Simulation summary

DFT (PBEsol) run on TiNi2 [P63/mmc], (10-10) surface, 4.1 Å film finished: computed band gap = 0.00 eV
rVV10 run on W2TiMoS8 [Pmm2], neutral H interstitial, 24-atom cell finished: density of states within about 0.4 eV of the Fermi level = 0.220 states/eV per atom
DFT (r2SCAN) run on cubic ScFeIrRh [F-43m], (110) surface, thickness t = 8.7 Å finished: work function = 4.29 eV
hybrid DFT (HSE06) run on tetragonal LaZnPO [P4/nmm], (100) surface, thickness t = 6.0 Å finished: mean distance to the nearest neighbour = 2.322 Å, distance between the film's outermost nuclei = 4.226 Å, shortest distance between two atoms = 2.250 Å
rev-vdW-DF2 run on orthorhombic NbPtGe [Pnma], (010) surface, thickness t = 9.8 Å finished: work function = 4.75 eV
hybrid DFT (HSE06) run on orthorhombic thallium triiodide [Pnma], (001) surface, thickness t = 4.8 Å finished: ionization energy = 6.68 eV
DFT-LDA run on trigonal In2Al4As3Sb3 [P3m1], neutral In monovacancy (VIn) (next to 4 As), 48-atom supercell, referenced to the pure elements (remark: doubtful: it includes the strain energy of another functional's geometry) finished: formation energy = 3.28 eV
DFT (PBEsol) run on orthorhombic SiSn [Pnnm], (001) surface, 10.6 Å slab, dangling bonds saturated with H finished: surface energy relative to the bulk and H2 molecules = 0.306 J/m²
hybrid DFT (HSE06) run on monoclinic AlGa4P2As3 [Cm] finished: computed band gap = 2.00 eV
DFT (PBEsol) run on hexagonal Hf4InN3 [P63/mmc], N-site O (ON) (site 2 of 2), on 1 of 18 sublattice sites finished: substitution energy = -0.57 eV
hybrid DFT (HSE06) run on tetragonal Sr2PtPd3Ga4 [P-4m2], Ga-site Si (SiGa) (site 1 of 3), on 1 of 16 sublattice sites finished: substitution energy = 0.19 eV
hybrid DFT (HSE06) run on Pd2Cu2Sn [C2/m], Pt substituting for Pd, 1 in 12 finished: substitution energy = 0.09 eV
DFT (PBEsol) run on monoclinic Mg3Au2Zn4 [C2/m] (remark: without LO-TO splitting) finished: highest zone-center phonon frequency = 270 cm-1
vdW-DF-cx run on rhombohedral La2Y3 [R-3m], (10-11) surface, thickness t = 9.3 Å finished: work function = 3.13 eV
hybrid DFT (HSE06) run on Ge2SeTe [R3m] finished: volume = 25.3 Å³/atom
hybrid DFT (HSE06) run on trigonal lead selenide [P-3m1], neutral Se monovacancy (VSe), supercell size: 36 atoms (remark: doubtful: the cells may differ in a second way, such as a distortion that only some of them made, so their differences needn't come from the stated change) finished: computed widest gap near the Fermi level = 0.273 eV; vs lab value: undoped PbSe (Fm-3m): band gap = 0.28 eV (300 K)
PBEsol+DMFT run on rhombohedral Ba2LaRuO6 [R-3], O-site F (FO), on 1 of 18 sublattice sites (remark: not the ground state) finished: largest lasting moment of a d shell in the paramagnet = 2.467 μB, largest instantaneous moment of a d shell = 2.762 μB
r2SCAN+D4 run on Rb4CuSi2O7 [P-1], neutral O interstitial, 28-atom cell finished: net spin moment of the cell = 2 μB, largest spin moment on one atom = 0.619 μB
MACE-MPA-0+D3(BJ) (machine-learned potential) run on monoclinic HfZrS2Te2 [P2/m], ultrathin sheet, 3L finished: cleavage energy = 0.37 J/m2
hybrid DFT (HSE06) run on hexagonal GdPdSb [P63mc], (10-10) surface, thickness t = 3.9 Å (remark: doubtful: it includes the strain energy of another functional's geometry) finished: surface energy = 1.28 J/m2
PBEsol+D3(BJ) run on tetragonal AgIn3Sb2Te2 [P-4m2], neutral In-on-Te antisite (InTe), 32-atom supercell, referenced to the pure elements (remark: doubtful: it includes the strain energy of another functional's geometry) finished: formation energy = 1.75 eV
hybrid DFT (HSE06) run on AgCuInGaSe4 [I-4], Zn substituting for In, 1 in 4 finished: computed widest gap near the Fermi level = 1.101 eV, computed gap between filled and empty levels = 0.000 eV
PET-OMAD-S (machine-learned potential) run on monoclinic Pb4SnS5 [C2/m] (remark: without LO-TO splitting) finished: highest zone-center phonon frequency = 209 cm-1
optPBE-vdW run on orthorhombic Mo6Ag [Fmmm] (remark: doubtful: it includes the strain energy of another functional's geometry) finished: formation energy = 0.14 eV/atom